1. ZrF4 (β polymorph), (-111) surface, reaction Zr(HCOO)* + 3 F* → Zr vacancy + ZrF3(HCOO)(g) at a top Zr atom (originally bonded to 6 F), 1.80 nm² cell: HSE06-D3(BJ)//r2SCAN+rVV10 (remark: not checked against measurements) ΔE_des of the etch product 2.52 eV
2. an extra Al atom in amorphous InGaZnO4, charge +3, mean over cells' lowest sites: r2SCAN (remark: this method missed its lab check; a learned potential made the glass) nearest-neighbor distance of Al 1.76 Å
3. diamond cubic Si, Ta_i, charge 0, spin 1/2, about C3v symmetry, nucleus: Si with 4 Si at 2.32 to 2.40 Å and 1 Ta at 2.52 Å, 2.52 Å from the atom with the most spin: DD-PBE0 on HSE06 geometries (remark: sensitive to the k-mesh) ∫(ρ↑ − ρ↓) dV over the atom's Voronoi cell 0.024 electrons
4. cyclo[C(CH3)(SiH)CHCHCHCH]* decomposition to adsorbed methylcyclopentadienyl and SiH* over Si-terminated PtSi(011) (indexed with b < a < c): harmonic transition-state theory on optB88-vdW//rev-vdW-DF2 (remark: the same calculation in rev-vdW-DF2 missed its lab check on barriers) log10(kf/s⁻¹) at 200 °C 7.8, log10(kf/s⁻¹) at 300 °C 8.8, log10(kf/s⁻¹) at 400 °C 9.5, log10(k_rev/s⁻¹) at 300 °C, per site at unit coverages 8.9
5. amorphous SiO2 with 1.4 free OH per nm², one impact of a neutral 15 eV Ar atom, incident along the normal, aimed at a point 0.1 Å from the middle of the widest gap between the top atoms, on a line that passes 0.78 Å from O 3.4 Å below the top and 1.48 Å from Si 3.7 Å below the top, slab at 0 K, depths below the host's highest atom, negative above it: r2SCAN molecular dynamics (remark: one trajectory, not a mean; a learned potential made the glass) projectile nearest-neighbour distance after 1.3 fs 3.35 Å, projectile nearest-neighbour distance after 8.8 fs 2.97 Å, projectile nearest-neighbour distance after 16.3 fs 2.71 Å, projectile nearest-neighbour distance after 23.8 fs 2.25 Å, projectile nearest-neighbour distance after 32.8 fs 1.91 Å, projectile nearest-neighbour distance after 46.3 fs 2.03 Å
6. amorphous Al2O3 surface bearing 7.2 OH groups per nm², reaction [C6H5N]H* + AlMe3 → [C6H5N]AlMe2* + CH4 (AlMe3 = trimethylaluminium) at a full inhibitor layer of aniline (bound by aniline + OH* → C6H6N* + H2O; 4.5 per nm²), 1.11 nm² cell, gas at 10 Pa: transition-state theory on r2SCAN+rVV10 (remark: not checked against measurements; one patch of a glass that a learned potential made; the slab has a lower form; with estimated vibrations) log₁₀ of the net reaction rate per surface site (s⁻¹) at 150 °C, side reactions ignored -22.0, log₁₀ of the net reaction rate per surface site (s⁻¹) at 250 °C, side reactions ignored -18.5, log₁₀ of the net reaction rate per surface site (s⁻¹) at 350 °C, side reactions ignored -16.1
7. cubic ZnS, Sb_S: DD-RSH-CAM (remark: this method missed its lab check) charge-state transition level (3+/+) referenced to the VBM 0.75 eV, charge-state transition level (3+/+) under the CBM 3.35 eV, charge-state transition level (+/0) referenced to the VBM 1.32 eV, charge-state transition level (+/0) under the CBM 2.78 eV, charge-state transition level (0/−) referenced to the VBM 1.99 eV, charge-state transition level (0/−) under the CBM 2.10 eV
8. the reaction chain-C6* → CCCC* + C2* on Si-terminated Mo3Si(110), chain-C6: a chain of bare carbon atoms: RPBE//rev-vdW-DF2 (remark: not checked against measurements) energy of reaction with all species adsorbed separately 0.08 eV
9. Al(hfac)(CH3) adsorbed on Rh(111), hfac: hexafluoroacetylacetonate: rev-vdW-DF2 (remark: this method missed its lab check) energy of formation from Al(s), CH4(g), H2O(g), HF(g) and H2(g) 5.83 eV
10. the aqueous cleavage of the Si-Si bond of Si(SiH3)(OH)F-SiH3 (a cluster model of silicon) by F⁻, 3 further explicit waters, etchant at 1 mol/L, associative path: LC-ωPBE-D3(BJ)/SMD//B3LYP-D4 (remark: this method missed its lab check) Δ‡G at 25 °C (greatest increase from the reactants or any preceding local minimum) 67.4 kJ mol⁻¹, log₁₀(k_TST/s⁻¹) per bond (25 °C, [etchant] = 1 M) 1.0
11. Mo_6/TiN(111)-Ti (clean surface, Ti-terminated), lowest form found, unreacted with the surface: RPBE (remark: the same calculation in r2SCAN+rVV10 missed its lab check; a larger cell may hold a lower, longer shape; the program warned about an electronic state; the slab's magnetism may be an artefact) Eb = [n E_adatom/slab − E_cluster/slab − (n − 1) E_slab]/n 0.96 eV, energy cost of splitting off one atom as an isolated adatom 1.17 eV
12. wurtzite ZnO with Sr on 4.17% of the cation sites, stress-free, one quasi-random Zn46Sr2O48 cell, single domain: LDA (remark: not checked against measurements) second-order elastic constant C11 210 GPa, second-order elastic constant C12 133 GPa, second-order elastic constant C13 120 GPa, second-order elastic constant C33 220 GPa, second-order elastic constant C44 36 GPa